- rhombohedral SiAsSe3 (space group #148): r²SCAN+rVV10 distance to the next valence band 1.03 eV
- α-trimagnesium diarsenide: r2SCAN meta-GGA distance to the next valence band 0.00 eV
- monoclinic ordered Cs0.5K1.5TlCl3 (space group #12): r²SCAN+rVV10 distance to the next valence band 0.00 eV
- Na2LiBiCl6 (space group R3): r²SCAN+rVV10 distance to the next valence band 0.56 eV
- monoclinic K2Mo2O5(C2O4)2·2H2O (space group #14): r²SCAN+U+rVV10 distance to the next valence band 0.00 eV
- hexagonal molybdenum(IV) telluride (MoTe2) (space group #187): r²SCAN+rVV10 distance to the next valence band 0.06 eV
- ternary skutterudite Ge3Ir2S3 (space group R-3): r2SCAN meta-GGA distance to the next valence band 0.86 eV
- orthorhombic BaYAuSe2S (space group #63): r²SCAN+rVV10 distance to the next valence band 0.15 eV
- trigonal Ac2TeSF2 (space group #164): r2SCAN meta-GGA distance to the next valence band 0.00 eV
- tetragonal ordered CdGe0.5Si0.5P2 (space group #82): r2SCAN meta-GGA distance to the next valence band 0.17 eV
- tetragonal Ba2HfO2S2 (space group #139): r2SCAN meta-GGA distance to the next valence band 0.00 eV
- cubic Pr3Cu3Sb4 (space group #220): r2SCAN meta-GGA distance to the next valence band 0.00 eV
- rhombohedral Rb3Tb3ZrS8 (space group #166): r²SCAN+rVV10 distance to the next valence band 0.00 eV
- K3LiBe2H8 (space group P-3m1): r2SCAN meta-GGA distance to the next valence band 0.36 eV
- tetragonal Ga2SiTe (space group #122): r²SCAN+rVV10 distance to the next valence band 0.00 eV
- cubic MgS2 (space group #205): r2SCAN meta-GGA distance to the next valence band 0.00 eV